Computed values

rev-vdW-DF2//r2SCAN+rVV10 gives a neutral Al atom on Si's site in clean Si(001)-2×1 treated in a periodic cell of four dimers (surface supercell of 1.18 nm²) (remark: r2SCAN+rVV10 missed its lab check; may include the trapping of the dopant's carrier) a segregation energy from the ninth atomic layer to the sixth atomic layer (negative if favourable) of 0.08 eV.
rev-vdW-DF2//r2SCAN+rVV10 gives a neutral Pb atom on Si's site in Si(001)-(2×1):Cl (surface supercell of 2.36 nm²) (remark: r2SCAN+rVV10 missed its lab check) a segregation energy from the ninth atomic layer to the sixth atomic layer (negative if favourable) of -0.02 eV.
HSE06-D3(BJ)//r2SCAN+rVV10 gives a neutral As atom on Si's site in H-terminated Si(001)-(2×1) under −1.5% in-plane strain (surface supercell of 2.29 nm²) (remark: r2SCAN+rVV10 missed its lab check; its electronic state is in doubt) a segregation energy from the ninth atomic layer to the sixth atomic layer (negative if favourable) of 0.02 eV and a segregation energy from the ninth atomic layer to the top atomic layer, with that site's H gone to the gas as ½ H2 (negative if favourable) of -0.92 eV.
RPBE//r2SCAN+rVV10 gives a neutral P atom on Si's site in H-covered Si(001)-2×1 (2.36 nm² cell) (remark: r2SCAN+rVV10 missed its lab check) a segregation energy from the ninth atomic layer to the sixth atomic layer (negative if favourable) of 0.01 eV and a segregation energy from the ninth atomic layer to the top atomic layer, with that site's H gone to the gas as ½ H2 (negative if favourable) of -0.78 eV.